vacant O site with H introduced at the defect near the boundary between SiO2 and (001)-oriented Si, distance from interface 1 into the Si: 0.3 Å; hybrid DFT (HSE06) (remark: one site in one model; the defect moves or rebonds away from this site; not checked against measurements); binding energy (positive if bound) relative to interstitial H 2.3 Å into the amorphous SiO2 (Fermi level at the CBM of Si) 0.31 eV
Ta(110) bearing 3.3 terrace Br per nm², etch step *TaBr + *Br → TaBr2(g) (the Ta is an adatom, and takes Br from the terrace), cell area 1.23 nm²; r2SCAN+rVV10 (remark: the saddle may be that of another motion); zero-point correction to the activation barrier -0.01 eV
monoclinic HfO2 (space group P21/c), complex formed by an In dopant on a Hf site and a Ti dopant on a Hf site, charge 0, spin 1/2, about C1 symmetry, nucleus: O with 3 Hf at 2.14 to 2.22 Å and 1 Ti at 2.27 Å, 2.85 Å from the atom with the most spin; r2SCAN on HSE06 geometries (remark: a lower, rearranged state exists; in a test radical the isotropic part was over 25% off the all-electron value); isotropic ¹⁷O hyperfine coupling a -3.93 MHz; axial ¹⁷O hyperfine coupling b (A∥ = a + 2b) -3.59 MHz
Mo diffusion along the coincidence interface of Cu(111) with β-Si3N4(0001), 9:1 supercell match, relative rotation 0°, with the strain (-0.3% and -0.3%) applied to Si3N4; RPBE (remark: the same calculation in r2SCAN missed its lab check; an idealized interface); segregation energy from its most stable site in bulk Cu (negative if bound) -0.63 eV
4H-SiC (space group P63mc), complex formed by a C-on-Si antisite and a vanadium dopant on a Si site, 4H polytype, charge -1, spin 1, on the quasi-cubic site of Si and the quasi-cubic site of Si, about C1 symmetry, nucleus: V with 4 C at 2.01 to 2.05 Å, part of the defect and with the most spin; hybrid DFT (HSE06) (remark: transition-metal guests' couplings missed their lab check; the orbital term is left out, and may be large); principal ⁵¹V hyperfine value (smallest in size) -51.5 MHz; principal ⁵¹V hyperfine value (middle in size) -69.5 MHz; principal ⁵¹V hyperfine value (largest in size) -78.8 MHz; core-polarization part of the isotropic ⁵¹V hyperfine coupling -231 MHz
monoclinic ZrO2 (space group P21/c), Se dopant on an O site, on O bonded to 3 Zr at 2.09 Å on average, magnetization 0 μB per cell at charge 0 and 1 μB per cell at charge -1; HISS (remark: the host also self-traps holes; such values missed their lab check); vertical emission energy if radiative (hole capture at charge -1) 4.84 eV
C (space group Fd-3m), Sn on C's site next to interstitial C, in its lowest form at each charge; DFT (r2SCAN) (remark: depends on the cell's size; the spin is unsure); transition level above valence band (+1/0) 0.68 eV; pressure coefficient of the transition level's height above the valence band (+1/0) 3 meV/GPa; pressure coefficient of the transition level's depth below the conduction band (+1/0) 2 meV/GPa
HfCp(NMe2)3 adsorbed on bare β-Si3N4(0001), undissociated, 0.67 molecules/nm²; r2SCAN+rVV10 (remark: partly dissociated, with a bond stretched by over 18%; the surface is metastable, as it has a lower form; at best metastable, as a reacted form is lower in r2SCAN+rVV10); net Bader charge on the adsorbate -0.24 e; vacuum level shift on adsorption -1.34 eV
rock-salt BaO with 2 Mg for Ba in 16 formula units, one quasi-random cell, stress-free; DFT (LDA) (remark: not checked against measurements); energy relative to 0.875 rock-salt BaO + 0.125 rock-salt MgO 187.1 meV per formula unit
Rh cluster with 2 atoms on Al(111), minimum-energy geometry found, adsorbate–surface reaction allowed; RPBE (remark: the same calculation in r2SCAN+rVV10 missed its lab check; it reacts with the surface, and a lower structure may well be missing); binding energy per atom against isolated adatoms (positive if bound) 0.16 eV
uncovered (110) surface of SnO2 with the rutile structure, ordered monolayer of the sulfonic acid C12H26O3S (R-SO3H → RSO3* + H*, R = dodecyl, H* on a surface anion), 1-molecule cell, 2.33 molecules/nm²; r2SCAN+rVV10 on rev-vdW-DF2 geometries (remark: this kind of calculation missed its lab check; sensitive to the slab's thickness; such changes were mostly too negative); change in work function on coating (the step in the vacuum level, with no band bending) -1.26 eV
amorphous multicomponent oxide with In, Ga and Zn cations in a mole ratio of 2:1:2, O atom (bonded to 2 In and 1 Ga at 1.90 to 2.11 Å), quenched, defect-free, sample ID 7; HSE06 on r2SCAN geometries (remark: such values missed their lab check; a learned potential made the glass); quadrupole coupling C_Q of ¹⁷O 4.38 MHz